Calculated properties

rev-vdW-DF2 predicts that Bi8Te3 (R-3m) (-3% uniaxial strain along [0001], other dimensions held) has an energy difference ΔE with respect to the unstrained lattice of 4.806 meV per atom and a uniaxial stress σ (positive in tension) of -1.518 GPa. SevenNet-l3i5 (machine-learned potential) predicts that Ti2N2S (Cmc21) (+2% uniaxial strain along [001], other dimensions held) has an energy difference ΔE with respect to the unstrained lattice of 1.517 meV per atom and a uniaxial stress σ (positive in tension) of 1.339 GPa. PET-OMAD-S (machine-learned potential) predicts that hexagonal ZnS (zinc sulfide) (P6$_{3}$mc, No. 186) (+2.4% strain along [11$\bar{2}$0], no Poisson relaxation) has an energy difference ΔE with respect to the unstrained lattice of 4.176 meV per atom and a uniaxial stress σ (positive in tension) of 2.876 GPa. r2SCAN predicts that TiVO4 (I41md) (+2% uniaxial strain along [100]) (remark: doubtful: the reference from which the result counts may be unsound) has an energy difference ΔE with respect to the unstrained lattice of 3.787 meV per atom. r2SCAN gives delafossite CuAlO$_{2}$ (R$\bar{3}$m, No. 166) (+2% uniaxial deformation along [0001]) an energy difference ΔE with respect to the unstrained lattice of 6.547 meV per atom and a uniaxial stress σ (positive in tension) of 10.77 GPa. PET-OMAD-S (machine-learned potential) gives Ba2TcSe4 (I4/mmm, no. 139) ((100)-plane biaxial strain: +2.4%) an energy difference ΔE with respect to the unstrained lattice of 9.088 meV per atom and a direction-averaged in-plane stress σ$_{ip}$ (positive for tension) of 2.079 GPa. PBEsol gives rhombohedral AuVF$_{6}$ (gold vanadium fluoride) (R$\bar{3}$, No. 148) (+1% uniaxial deformation along [0001]) an energy difference ΔE with respect to the unstrained lattice of 0.030 meV per atom and a uniaxial stress σ (positive in tension) of 0.119 GPa. MACE-MPA-0 (machine-learned potential) predicts that triclinic Zr$_{2}$CrWTa$_{4}$C$_{8}$ (P$\bar{1}$, No. 2) (+1.5% (001) biaxial strain) has an energy difference ΔE with respect to the unstrained lattice of 9.724 meV per atom and a direction-averaged in-plane stress σ$_{ip}$ (positive for tension) of 9.057 GPa.